Calculated properties

PBE+D3(BJ) gives MoReSe4 (space group Cm) a volume of 19.6 Å³ per atom.
DFT (PBEsol) gives In₂NP (space group P4̄m2) a volume of 20.0 Å³ per atom.